Computed values

Nb4N3 (I4/mmm), Mo impurity, Δμ_i ≤ 0 and vacancy E_f ≥ 0 as the only bounds on the rich limits, no limits from other compounds / RPBE on r²SCAN geometries (remark: not checked against measurements; this route is in doubt) / equilibrium E_a for interstitial diffusion from the ground-state site, Nb-rich 8.42 eV / equilibrium E_a for interstitial diffusion from the ground-state site, N-rich 9.79 eV
vanadium nitride (P-6m2), Ga impurity, Δμ_i ≤ 0 and vacancy E_f ≥ 0 as the only bounds on the rich limits, no limits from other compounds / optB86b-vdW on r²SCAN geometries (remark: not checked against measurements) / equilibrium E_a for interstitial diffusion from the ground-state site, V-rich 7.60 eV / equilibrium E_a for interstitial diffusion from the ground-state site, N-rich 10.34 eV